Computed values

r2SCAN ΔSCF on r2SCAN+rVV10 geometries gives a C atom (bonded to H, 2 C and Hf; one of 5 alike) of intact adsorbed HfCp2Me2 on bare Ru(0001) slab (adsorbed at a surface density of 0.99 × 10¹⁴ per cm²) (remark: not checked against measurements; at best metastable, as a reacted form is lower) an initial-state part of the C 1s shift (relative to C bonded to H, 2 C and Hf in gaseous HfCp2Me2, after adding the adsorbate-free surface's work function) of 1.54 eV.